When an O atom (bonded to 1 In, 1 Ga and 2 Zn; 3.23 Å from the defect) at interstitial H (charge -1; as a hydroxyl; nearest metals Zn at 2.3 Å, In at 2.4 Å, Zn at 2.4 Å, Zn at 2.5 Å and Zn at 2.8 Å) in a-InGaZnO4 is calculated with DFT (r2SCAN) (remark: not checked against measurements; a learned potential made the glass; it may ionize in a larger cell; metals trap two of the electrons, and in HSE06 such forms are almost never as stable as charge +1; includes a lasting rearrangement of the glass; without the cell's charged background, about 0.2 eV higher per unit of positive charge; with the core hole its sign may differ), the initial-state O 1s binding-energy shift (relative to its element's mean in the defect-free film) is 0.72 eV and the initial-state O 1s binding-energy shift (relative to the same atom without the defect) is 0.21 eV.